Calculated properties

C [No. 227], N(C)–V(C) complex, charge -2, spin 1/2, about Cs symmetry, nucleus: C with 4 C at 1.53 to 1.55 Å, 2.45 Å from the atom with the most spin, mean of 2 alike, the lower in isotropic coupling's size of 2 such by r2SCAN on HSE06 geometries (remark: in a test radical the isotropic part was over 25% off the all-electron value) → isotropic ¹³C hyperfine coupling constant 23.1 MHz, b(¹³C) (where A∥ = a + 2b) 2.72 MHz